First-principles data

| Crystal | Case | Theory | Remark | Result |
|---|---|---|---|---|
| Si(001)-(2×1):H surface, apart from the reacting sites | reaction SiCl2(g) → SiCl2* (addition to dangling bonds; the Si atom bridges the two sites) at the two atoms of one dimer (bare Si and bare Si), 2.36 nm² supercell | HSE06-D3(BJ)//r2SCAN+rVV10 with a CCSD(T) cluster correction | not checked against measurements; one of the step's bonds has already formed | adsorption energy before reaction (negative if bound) -2.04 eV |
| amorphous SiO2 surface with an OH density of 4.1 nm⁻² | reaction O-SiH2(NEt2)* + H2O → O-SiH2(OH)* + HNEt2 (co-reactant's ligand exchange; following O-H* + SiH2(NEt2)2 → O-SiH2(NEt2)* + HNEt2; the grafted Si is bonded to one O of the surface), 1.45 nm² supercell | ωB97M-V//r2SCAN+rVV10 | not checked against measurements; one patch of a glass that a learned potential made | adsorption energy before reaction (negative if bound) -0.37 eV; E_rxn (separated products vs. separated reactants) -0.25 eV |
| Si(001)-(2×1):H surface, apart from the reacting sites | reaction SiHCl3(g) → SiHCl2* + Cl* (dissociative adsorption; SiHCl2 goes to the Ge atom and Cl to the Si atom) at neighbouring atoms of two dimers in one row (bare Si and bare Ge), 2.36 nm² supercell | r2SCAN+rVV10 | not checked against measurements | adsorption energy before reaction (negative if bound) -0.40 eV; reaction energy from separated reactants to product -2.30 eV |